Simulation summary

When a 2D sheet of SnSe₅ (No. 12) (1 layer) is calculated with r2SCAN+D3(BJ), the ΔH_f is -0.03 eV per atom. When LuAlH₆ (No. 225) is calculated with HSE06, the calculated density is 3.247 g cm⁻³, the average nearest-neighbour interatomic distance is 1.753 angstrom, the cell length a is 7.522 angstrom and the average distance from H to the nearest atom is 1.711 angstrom. We ran r2SCAN+D4 on LiInSi2O6 (C2/c) and found that its calculated minimum direct band gap is 4.699 eV. We ran HISS on V₂MoAu (No. 123) and found that its average DOS within approximately ±0.2 eV of the Fermi level is 0.764 states/eV per atom and its ⟨v_F⟩ is 3.716 10⁵ m/s. We ran rev-vdW-DF2 on a neutral vanadium-on-Te antisite (site 5 of 7) in Mo₃VSeTe₇ (No. 156) (36-atom cell) (remark: doubtful: the moment doesn't fit the electron count, so bands are partly filled on this k-mesh) and found that its total spin magnetic moment of the cell is 1.878 Bohr magnetons and its largest on-site spin moment is 0.844 Bohr magnetons. We ran GFN1-xTB (tight binding) on N(Ge) (site 2 of 7) in SnGe₁₁ (No. 146) (1 in 44) and found that its average DOS within approximately ±0.4 eV of the Fermi level is 0.170 states/eV per atom. When neutral V(O) in cubic Mn₇CdO₁₂ (40-atom cell, from the pure elements) is calculated with GGA-PBEsol, the formation energy is 3.90 eV. When neutral V(Mg) in Mg₂Zr₂Ti (No. 139) (65-atom cell, from the pure elements) is calculated with GGA-PBEsol, the formation energy is 1.37 eV.